First-principles data

Formula & Symmetry & Functional & Result \\
\hline
InGaSn6 & P4/mmm, No. 123 & DFT (r2SCAN) & nearest neighbours (Ga–Sn) 3.21 Å; nearest neighbours (Sn–Sn) 3.21 Å; nearest neighbours (In–Sn) 3.30 Å \\
ThMnPN & P4/nmm, No. 129 & DFT (r2SCAN) & distance to the next valence band of its spin 0.00 eV \\
NaTl3Cr2O8 & P-3m1 & r²SCAN shifted to the HSE06 gap & refractive index at 589 nm (across c) 2.32; refractive index at 589 nm (along c) 2.30 \\
orthorhombic dysprosium chromite & - & r²SCAN+U shifted to the HSE06 gap & refractive index at 589 nm (along a) 2.16; refractive index at 589 nm (along b) 2.12; refractive index at 589 nm (along c) 2.14 \\
Sr2Pd6SnB & R-3m, No. 166 & DFT (r2SCAN) & quadrupole coupling size (B) 0.084 MHz; highest NQR line (B) 0.042 MHz \\
Ti2CoNiPt2Zn2 & P-4m2, No. 115 & DFT (r2SCAN) & plasma frequency 3.65 eV; rms Fermi velocity 3.78 ×10⁵ m/s; resistivity times mean free path 14.4 ×10⁻¹⁶ Ω m²; lowest plasma frequency 3.64 eV; highest plasma frequency 3.67 eV; resistivity times mean free path along best axis 14.3 ×10⁻¹⁶ Ω m² \\
CrSeS & R3m, No. 160 & r²SCAN+rVV10 & unscreened plasma energy of free electrons 3.27 eV; least unscreened plasma energy over polarisations 1.80 eV; lowest plasmon 6.91 eV; sunlight absorbed by an opaque piece 61 %; daylight through a 10 nm film 47 %; width of hyperbolic range 0.00 eV \\
Ba3Ag4 & C2/m, No. 12 & DFT (r2SCAN) & plasma frequency 2.63 eV; rms Fermi velocity 3.64 ×10⁵ m/s; resistivity times mean free path 28.5 ×10⁻¹⁶ Ω m²; lowest plasma frequency 2.24 eV; highest plasma frequency 3.03 eV; resistivity times mean free path along best axis 23.3 ×10⁻¹⁶ Ω m² \\
K3ZnNp2O9 & P-3m1 & DFT (r2SCAN) & magnetic moment 0.00 μB/atom \\
NaZnGaBr4 & P21/m, No. 11 & r²SCAN+rVV10 & electron mass (at 3° from c) 0.41 m_e; electron mass (along b) 0.65 m_e; electron mass (at 3° from the normal to the bc plane) 1.4 m_e \\
C12H10Br2N2Zn & P-1, No. 2 & r²SCAN+rVV10 & calculated band gap 2.18 eV \\
LiYPtGe2 & I-4m2, No. 119 & DFT (r2SCAN) & states at the Fermi level 0.29 per eV per atom \\
germanium(IV) sulfate (Ge(SO4)2) & C2/c, No. 15 & r²SCAN+rVV10 & field gradient Vzz (Ge) -2.92 ×10²¹ V/m²; field gradient's asymmetry (Ge) 0.28; quadrupole coupling size (Ge) 13.8 MHz; highest NQR line (Ge) 2.29 MHz; field gradient Vzz (S) -5.82 ×10²¹ V/m²; field gradient's asymmetry (S) 0.18 \\
Zr4V3Mn5 & Amm2, No. 38 & DFT (r2SCAN) & elastic constant (C44) 69.3 GPa; elastic constant (C55) 45.1 GPa; elastic constant (C66) 43.2 GPa \\
Ba5SiO4Cl6 & C2/c & DFT (r2SCAN) & distance to the next valence band 0.00 eV \\
NdCo2In & Pmma, No. 51 & DFT (r2SCAN) & states at the Fermi level per eV per atom of its element (Nd 5d) 0.62; states at the Fermi level per eV per atom of its element (Co 3d) 0.57; states at the Fermi level per eV per atom of its element (In 5s) 0.033; states at the Fermi level per eV per atom of its element (In 5p) 0.36 \\